| formula | symmetry | system | theory | remark | result |
|---|---|---|---|---|---|
| bare ZrO2(-111) in the monoclinic phase | - | reaction Hf(NEtMe)4 → Hf(NEtMe)3* + NEtMe* (dissociative adsorption), surface cell area 1.33 nm² | r2SCAN+rVV10 | crowded by its periodic images | Bader charge of the reacting Zr atom at the transition state 2.62 e; Bader charge of the reacting O atom at the transition state -1.33 e; Bader charge of the reacting Hf atom at the transition state 2.50 e; Bader charge of the reacting N atom at the transition state -1.23 e |
| incoming O atom adsorbed on Mo(110) with 1.7 (CH3)3CN per nm² already on the surface | - | 1.75 nm² surface supercell | optB88-vdW//rev-vdW-DF2 | the same calculation in rev-vdW-DF2 missed its lab check on clean surfaces; the clean surface's cell may differ in width | change in adsorption energy from the clean surface (positive if weaker) -0.07 eV |
| InGaZnO4 (R3m) with W on 11.1% of the Zn sites (1.4×10²¹ cm⁻³) | - | crystal with Ga and Zn in separate layers, periodic array of neutral dopants, at the undoped r2SCAN lattice, site symmetry m, no spin-orbit coupling | TASK on r2SCAN geometries | not checked against measurements | Fermi level above the conduction band edge (undoped host with as many electrons in rigid bands) 1.793 eV; density of states at the Fermi level (undoped host with as many electrons in rigid bands) 3.1e+21 per eV per cm³ |
| Si2ON2 | Cmc2_1, No. 36 | substitutional beryllium on the silicon site (Be_Si) | r2SCAN | - | Bader charge of the Be atom (defect charge 0) 1.75 e; Bader charge of the Be atom (defect charge -2) 1.75 e |
| W(NtBu)2(NMe2)2 adsorbed on 4H-SiC(0001), with one OH on each top Si atom | - | coverage 0.56 × 10¹⁴ cm⁻², molecular state | r2SCAN+rVV10 | an idealized termination | net Bader charge on the adsorbate 0.03 e; vacuum level shift on adsorption -0.09 eV |
| InGaZnO4 | P2/m, No. 10 | vacant zinc site (Va_Zn), Ga and Zn ordered in rows, charge -1, spin 1/2, about Cs symmetry, nucleus: O with 1 Zn at 2.02 Å and 3 In at 2.15 to 2.19 Å, 2.71 Å from the atom with the most spin | HSE06 | this charge is never the stable one | isotropic ¹⁷O hyperfine coupling a -3.89 MHz; axial ¹⁷O hyperfine coupling b (A∥ = a + 2b) -10.8 MHz; net spin on the atom (in its Voronoi cell) 0.058 electrons; net s spin on the atom (in its PAW sphere) 0.001 electrons; net p spin on the atom (in its PAW sphere) 0.055 electrons |
| gaseous RhC22H38N4 in the saturated vapor over solid Rh2(C11H19N2)4 (C11H19N2 has SMILES CC(C)(C)c1cc(C(C)(C)C)[n-]n1) | - | molecular crystal, space group C2/c, Z = 2 in the primitive cell | r2SCAN+rVV10//rev-vdW-DF2 | the same calculation in rev-vdW-DF2 missed its lab check on differences between like compounds; melting and decomposition are ignored | mole fraction (at the temperature where the vapor pressure is 1 Torr) 4.4e-10 |
| Si(100)-(2×1) with H-Si-Si-H surface dimers (one H per dimer atom) | - | reaction TiI4 → TiI3* + I* (opening one of the surface's Si-Si bonds), 1.18 nm² surface unit cell | r2SCAN+rVV10 | - | length of the new Ti-Si bond in the product 2.59 Å; length of the new I-Si bond in the product 2.47 Å |